Computed values

[PBEsol ΔSCF on HSE06 geometries] HfO₂/SiO₂ bilayer on (001) silicon, O atom (bonded to 3 Hf at 2.01 to 2.11 Å; 2.5 Å from the defect's centre; 4.5 Å into the amorphous HfO2 from the SiO2/HfO2 interface nearest the channel's upper face) at an O vacancy (charge 0; 3.5 Å into the amorphous HfO2 from the SiO2/HfO2 interface nearest the channel's upper face) in a stack (remark: atoms' shifts narrowly missed their lab check; one small model of the interface; without the defect, a final state kept from drawing electrons into an empty level; a final state kept from drawing electrons into an empty level): O 1s chemical shift relative to the same atom in the absence of the defect = 0.07 eV, O 1s initial-state shift referenced to the same atom without the defect = 0.15 eV, final-state component of the O 1s CLS vs. the same atom in the defect-free cell = -0.08 eV
[PBEsol ΔSCF on HSE06 geometries] amorphous HfO₂/amorphous Al₂O₃ heterostructure, O atom (bonded to 1 H at 0.96 Å and 2 Al at 1.89 to 1.99 Å; bonded to the added H; 2.6 Å into the amorphous Al2O3 from the interface) at interstitial H (charge +1; 1.9 Å into the amorphous Al2O3 from the interface) in a stack (remark: atoms' shifts narrowly missed their lab check; one small model of the interface): O 1s chemical shift relative to the same atom in the absence of the defect = 2.53 eV, final-state component of the O 1s CLS vs. the same atom in the defect-free cell = 0.37 eV
[HSE06 ΔSCF on HSE06+D3(BJ) geometries] a-HfO₂ on monolayer MoS₂, O atom (bonded to 3 Hf at 2.03 to 2.19 Å; 4.4 Å from the defect's centre; 6.6 Å into the amorphous HfO2 from the interface) at an O vacancy (charge +2; 5.1 Å into the amorphous HfO2 from the interface) in a stack (remark: atoms' shifts narrowly missed their lab check; one small model of the interface; includes a wider rearrangement of the stack): O 1s chemical shift relative to the same atom in the absence of the defect = 0.98 eV
[r2SCAN ΔSCF] a-In–Ga–Zn–O with cation ratio In:Ga:Zn = 1:2:1, O atom (neighbours Zn at 1.94 Å (which has 4 O), Ga at 1.99 Å (4 O), In at 2.10 Å (4 O), Zn at 2.11 Å (5 O); 2.41 Å from the defect) at an O vacancy (charge +2; the missing O was bonded to 1 In, 1 Ga and 1 Zn; nearest metals Zn at 2.5 Å, In at 2.8 Å, Ga at 2.9 Å, Ga at 3.2 Å and Zn at 3.3 Å) (remark: not checked against measurements; a learned potential made the glass; without the cell's charged background, about 0.2 eV higher per unit of positive charge): O 1s BE shift vs. mean O BE of the defect-free film = 0.50 eV
[LAK ΔSCF on r2SCAN geometries] amorphous In-Ga-Zn oxide (In:Ga:Zn = 2:3:1), O atom (neighbours Ga at 1.95 Å (which has 4 O), In at 2.09 Å (4 O), In at 2.26 Å (5 O), In at 2.43 Å (6 O); 2.96 Å from the defect) at an O vacancy holding one H (charge +1; as H on metal; the missing O was bonded to 2 In and 2 Ga; nearest metals Ga at 1.9 Å, In at 2.3 Å, Ga at 2.5 Å, In at 2.8 Å and Ga at 3.6 Å) (remark: not checked against measurements; a learned potential made the glass; without the cell's charged background, about 0.2 eV higher per unit of positive charge): O 1s BE shift vs. mean O BE of the defect-free film = 0.70 eV
[r2SCAN ΔSCF] amorphous In-Zn-O with In:Zn = 1:5, O atom (of a hydroxyl; neighbours Zn at 1.92 Å (which has 4 O), Zn at 1.93 Å (3 O); H at 0.994 Å; 0.99 Å from the defect) at interstitial H (charge -1; as a hydroxyl; nearest metals Zn at 2.5 Å, Zn at 2.5 Å, Zn at 2.5 Å, Zn at 2.6 Å and Zn at 3.1 Å) (remark: a learned potential made the glass; it may ionize in a larger cell; metals trap two of the electrons, and in HSE06 such forms are almost never as stable as charge +1; without the cell's charged background, about 0.2 eV higher per unit of positive charge): O 1s BE shift vs. mean O BE of the defect-free film = 0.29 eV
[r2SCAN ΔSCF on HSE06 geometries] SiO₂/4H-SiC (polar faces), O atom (bonded to 2 Si at 1.63 to 1.66 Å with an angle of 164°; 3.5 Å from the defect's centre; 1.0 Å into the amorphous SiO2 from the interface at the Si face (0001) of 4H-SiC) at an O vacancy with added F (charge 0; spin moment 1 μB; 1.0 Å into the amorphous SiO2 from the interface at the Si face (0001) of 4H-SiC) in a stack (remark: atoms' shifts narrowly missed their lab check; one small model of the interface; the mean of any spin-split line): O 1s chemical shift relative to the same atom in the absence of the defect = 0.05 eV
[r2SCAN ΔSCF] amorphous In-Ga-O with In:Ga = 1:5, O atom (of a hydroxyl; neighbours Ga at 1.91 Å (which has 4 O), Ga at 1.95 Å (5 O); H at 0.992 Å; 0.99 Å from the defect) at interstitial H (charge +1; as a hydroxyl; nearest metals Ga at 2.3 Å, Ga at 2.5 Å, Ga at 2.6 Å, Ga at 2.7 Å and Ga at 2.9 Å) (remark: a learned potential made the glass; without the cell's charged background, about 0.2 eV higher per unit of positive charge): O 1s BE shift vs. mean O BE of the defect-free film = 1.57 eV
[LAK ΔSCF on r2SCAN geometries] amorphous HfO₂ sandwiched between W(110) electrodes with 6.2 additional O atoms/nm², O atom (bonded to 2 Hf at 2.10 to 2.25 Å and 2 W at 2.14 to 2.28 Å; 2.9 Å from the defect's centre; 1.7 Å into the amorphous HfO2 from the electrode's outer plane) at interstitial H (1.2 Å outside the electrode's outer plane) in a stack (remark: atoms' shifts narrowly missed their lab check; one small model of the interface; the stack has a lower, rebuilt form): O 1s chemical shift relative to the same atom in the absence of the defect = -0.20 eV
[PBEsol ΔSCF on r2SCAN geometries] TiN(001)/a-SiO₂/TiN(001) stack with 1.7 extra O atoms per nm², O atom (bonded to 1 Si at 1.59 Å and 1 Ti at 1.88 Å with an angle of 148°; 3.2 Å from the defect's centre; 2.1 Å into the amorphous SiO2 from the electrode's outer plane) at O on N's site (in the electrode's outer plane) in a stack (remark: atoms' shifts narrowly missed their lab check; one small model of the interface; the shift's zero is unsure by a few tenths of an eV): O 1s CLS vs. the mean BE 3–5.5 Å from the metal in defect-free a-SiO₂ = -1.69 eV, O 1s core-level shift in the initial-state approximation, referenced to the average over sites 3–5.5 Å from the metal in defect-free a-SiO₂ = -0.55 eV, final-state binding-energy shift ΔE_final of O 1s w.r.t. the site average in pristine a-SiO₂ at a distance of 3 to 5.5 Å from the metal = -1.14 eV
[HSE06 ΔSCF on r2SCAN+rVV10 geometries] TiO₂(001) (anatase, hydroxylated, terminal OH at 4.7 nm⁻²), O atom (in Cl2HOTi; bonded to H and Ti, and to Ti of the surface) of the adsorbed product of the step O-TiCl3* + H2O → O-TiCl2(OH)* + HCl (earlier: TiCl4 binds at O-H and loses Cl as HCl), surface coverage 0.78 nm⁻² (remark: not checked against measurements; the real surface's full reconstruction is left out; the product may have lower forms): O 1s binding energy shift relative to O bonded to 2 H in gas-phase H₂O = -2.44 eV
[HSE06 ΔSCF] Al₂O₃/In₀.₅Ga₀.₅As(001) with the substrate ending in a cation plane, O atom (bonded to 3 Al at 1.70 to 1.93 Å; 5.0 Å from the defect's centre; 5.2 Å into the amorphous Al2O3 from the interface) at an O vacancy (charge 0; 0.8 Å into the amorphous Al2O3 from the interface) in a stack (remark: atoms' shifts narrowly missed their lab check; one small model of the interface; the alloy is an ordered stand-in; atoms move off their sites): O 1s core-level shift with respect to the mean binding energy in the interior of a-Al₂O₃ without the defect = -0.27 eV
[PBEsol ΔSCF on r2SCAN geometries] TiN(001)/a-Al₂O₃/TiN(001) stack with 5.2 extra O atoms per nm², O atom (bonded to 3 Al at 1.87 to 1.93 Å and 1 Ti at 2.20 Å; bonded to the added Al; 2.1 Å into the amorphous Al2O3 from the electrode's outer plane) at Al on N's site (2.1 Å into the amorphous Al2O3 from the electrode's outer plane) in a stack (remark: atoms' shifts narrowly missed their lab check; one small model of the interface; the stack has a lower, rebuilt form; includes a wider rearrangement of the stack; atoms move off their sites; the shift's zero is unsure by a few tenths of an eV): O 1s CLS vs. the mean BE 3–5.5 Å from the metal in defect-free a-Al₂O₃ = 1.12 eV, O 1s core-level shift in the initial-state approximation, referenced to the average over sites 3–5.5 Å from the metal in defect-free a-Al₂O₃ = 1.58 eV, final-state binding-energy shift ΔE_final of O 1s w.r.t. the site average in pristine a-Al₂O₃ at a distance of 3 to 5.5 Å from the metal = -0.46 eV
[LAK ΔSCF on r2SCAN geometries] a-In–Ga–Zn–O with cation ratio In:Ga:Zn = 1:1:4, O atom (neighbours Zn at 1.88 Å (which has 4 O), Zn at 1.92 Å (4 O), In at 2.27 Å (6 O), Zn at 2.47 Å (4 O); 2.57 Å from the defect) at an O vacancy with one H 2.9 Å away (charge -1; as H on metal; the missing O was bonded to 4 Zn; the metals nearest to the vacant site are Zn at 1.1 Å, Zn at 1.6 Å, Zn at 2.2 Å, Zn at 3.2 Å and Zn at 3.3 Å) (remark: not checked against measurements; a learned potential made the glass; metals trap two of the electrons, and in HSE06 such forms are almost never as stable as charge +1; includes a lasting rearrangement of the glass; without the cell's charged background, about 0.2 eV higher per unit of positive charge): O 1s BE shift vs. mean O BE of the defect-free film = -0.86 eV
[r2SCAN ΔSCF on HSE06 geometries] m-phase HfO₂(001) on an amorphous SiO₂ layer, O atom (bonded to 4 Hf at 2.13 to 2.25 Å; 3.0 Å from the defect's centre; 2.7 Å into the monoclinic HfO2 from the interface) at an O vacancy (charge 0; 3.5 Å into the monoclinic HfO2 from the interface) in a stack (remark: atoms' shifts narrowly missed their lab check; one small model of the interface): O 1s chemical shift relative to the same atom in the absence of the defect = -0.07 eV
[r2SCAN ΔSCF] orthorhombic Hf0.5Zr0.5O2 between TiN(111) electrodes with 5.6 more O per nm², O atom (bonded to 2 Ti at 2.02 Å and 2 Zr at 2.08 to 2.80 Å; 2.3 Å from the defect's centre; 1.4 Å outside the electrode's outer plane that the polarization points away from) at interstitial F (2.1 Å into the orthorhombic Hf0.5Zr0.5O2 from the electrode's outer plane that the polarization points away from) in a stack (remark: atoms' shifts narrowly missed their lab check; one small model of the interface; the oxide has a head-to-head domain wall): O 1s chemical shift relative to the same atom in the absence of the defect = -0.72 eV
[RPBE ΔSCF on r2SCAN+rVV10 geometries] bare Co(0001) slab, O atom (bonded to C, and to 2 Co of the surface) of intact adsorbed EtCOOH, surface coverage 1.19 nm⁻² (remark: not checked against measurements): core-level O 1s binding-energy shift (relative to O bonded to C in gaseous EtCOOH, after adding the adsorbate-free surface's work function) = -0.60 eV
[PBEsol ΔSCF on HSE06 geometries] Al2O3 on GaN(0001), O atom (bonded to 1 H at 0.97 Å and 2 Al at 1.81 to 2.01 Å; bonded to the added H; 2.9 Å into the amorphous Al2O3 from the interface at the Ga face (0001) of GaN) at interstitial H (charge +1; 2.6 Å into the amorphous Al2O3 from the interface at the Ga face (0001) of GaN) in a stack (remark: atoms' shifts narrowly missed their lab check; one small model of the interface; the glass has partly ordered): O 1s chemical shift relative to the same atom in the absence of the defect = 2.40 eV, O 1s initial-state shift referenced to the same atom without the defect = 2.16 eV, final-state component of the O 1s CLS vs. the same atom in the defect-free cell = 0.24 eV
[r2SCAN ΔSCF on r2SCAN+rVV10 geometries] α-cristobalite SiO₂(101) surface with 4.9 OCH₃ groups per nm², O atom (in CO; bonded to C) of reacted CO (turned into C2H3O (with CH3 from the slab, on O)), surface coverage 0.61 nm⁻² (remark: not checked against measurements; other products may be lower): O 1s binding energy minus that of O bonded to C in gaseous CO = -6.07 eV, O 1s CLS in the initial-state approximation, relative to O bonded to C in isolated CO molecules = -3.66 eV, electronic relaxation part of the oxygen 1s XPS shift, referenced to O attached to C in CO vapour = -2.41 eV
[LAK ΔSCF on r2SCAN geometries] amorphous form of In₂O₃, O atom (neighbours In at 2.13 Å (which has 6 O), In at 2.19 Å (6 O), In at 2.25 Å (6 O), In at 2.28 Å (6 O)), defect-free quenched configuration #7 (remark: not checked against measurements; a learned potential made the glass): O 1s BE shift vs. mean O BE of the defect-free film = -0.33 eV
[PBEsol ΔSCF on HSE06 geometries] heterostructure of Al₂O₃ on 4H-SiC with (0001) substrate orientation, O atom (bonded to 3 Al at 1.90 to 1.93 Å; 2.5 Å from the defect's centre; 2.1 Å into the amorphous Al2O3 from the interface at the C face (000-1) of 4H-SiC) at an O vacancy (charge 0; 2.1 Å into the amorphous Al2O3 from the interface at the C face (000-1) of 4H-SiC) in a stack (remark: atoms' shifts narrowly missed their lab check; one small model of the interface): O 1s core-level shift with respect to the mean binding energy in the interior of a-Al₂O₃ without the defect = -0.68 eV, initial-state (IS) core-level shift ΔE_IS of O 1s, with the mean binding energy inside the defect-free amorphous Al₂O₃ taken as zero = 0.07 eV, final-state term in ΔE_B(O 1s), taking the interior mean of the defect-free amorphous Al₂O₃ as zero = -0.75 eV
[r2SCAN ΔSCF on HSE06 geometries] amorphous SiO₂/amorphous InGaZnO₄ heterostructure, O atom (bonded to 1 H at 1.01 Å, 2 In at 2.12 to 2.19 Å and 1 W at 2.37 Å; bonded to the added H and W; 6.0 Å into the amorphous InGaZnO4 from the other interface) at W on Ga's site with added H (charge +3; spin moment 1 μB; 6.8 Å into the amorphous InGaZnO4 from the interface) in a stack (remark: atoms' shifts narrowly missed their lab check; one small model of the interface; the mean of any spin-split line; includes a wider rearrangement of the stack; an unsure alignment): O 1s core-level shift with respect to the mean binding energy in the interior of a-InGaZnO₄ without the defect = 1.84 eV
[HSE06 ΔSCF on r2SCAN geometries] cubic scandium oxide (Ia-3, No. 206), F replacing O paired with an O-site vacancy, charge +1, atom: O with 4 Sc at 2.10 to 2.18 Å and 1 F at 2.71 Å, 2.6 Å from the defect (remark: such values missed their lab check): change in oxygen 1s binding energy from its perfect-crystal value = 0.35 eV
[r2SCAN ΔSCF on r2SCAN+rVV10 geometries] a-Al₂O₃ (7.2 OH/nm²), O atom (bonded to C and Hf, and to Al of the surface) of intact adsorbed Hf(OtBu)4, surface coverage 0.45 nm⁻² (remark: not checked against measurements; one small patch, and a learned potential made the glass; the surface is metastable, as it has a lower form; partly dissociated, with a bond stretched by over 18%; a bond of the surface opens): core-level O 1s binding-energy shift (relative to O bonded to C and Hf in gaseous Hf(OtBu)4) = 0.10 eV, initial-state part of the O 1s shift (relative to O bonded to C and Hf in gaseous Hf(OtBu)4) = 0.59 eV, final-state (screening) part of the O 1s shift (relative to O bonded to C and Hf in gaseous Hf(OtBu)4) = -0.49 eV